First-principles data

At the HSE06 level, Ca<sub>8</sub>PN<sub>4</sub> (F-43m) shows a calculated band gap E<sub>g</sub> of 0.0 eV.

According to LDA+U, an isolated sheet of Mn<sub>2</sub>GeBr<sub>6</sub> (C2/m) (1-layer) has a calculated band gap E<sub>g</sub> of 2.9 eV.

At the HSE06 level, the Pd<sub>2</sub>Ag<sub>7</sub>(10-10) surface (P-31m) (film 4.3 angstroms in thickness) shows a calculated band gap E<sub>g</sub> of 0.0 eV.

According to HSE06, the RbMgCrF<sub>6</sub>(11-20) surface (P312) (film 10.5 angstroms in thickness) has a calculated band gap E<sub>g</sub> of 4.6 eV.